[WC] SrCd2, (110) film, about 11 Å thick: density of states within about 0.2 eV of the Fermi level = 0.744 states/eV per atom
[PBEsol] TaReSi [P-62m, No. 189], (10-10)-oriented surface, 11.8 Å slab: density of states within about 0.2 eV of the Fermi level = 0.403 states/eV per atom
[r2SCAN+D3(BJ)] NiI3 [R-3, No. 148], freestanding sheet, N = 2 layers (remark: doubtful: the cells may differ in a second way, such as a distortion that only some of them made, so their differences needn't come from the stated change): density of states within about 0.2 eV of the Fermi level = 0.742 states/eV per atom
[HISS] Sc6Zn5Si [Cmmm, No. 65], (010)-oriented surface, 21.0 Å slab: density of states within about 0.2 eV of the Fermi level = 0.592 states/eV per atom
[PBEsol] YAuCuSi2 [I-4m2, No. 119], (100)-oriented surface, 12.1 Å slab (remark: doubtful): density of states within about 0.2 eV of the Fermi level = 0.350 states/eV per atom
[HSE06] Rh4InSe8 [F-43m, No. 216], (001)-oriented surface, 5.3 Å slab: density of states within about 0.2 eV of the Fermi level = 0.517 states/eV per atom
[HSE06] Au2Al [Cmc2_1, No. 36], (010)-oriented surface, 17.7 Å slab: density of states within about 0.2 eV of the Fermi level = 0.255 states/eV per atom
[r2SCAN] BaGa3Al, (100) thin film, around 11 angstroms thick, outermost aluminum swapped out for tin (remark: doubtful): density of states within about 0.2 eV of the Fermi level = 0.383 states/eV per atom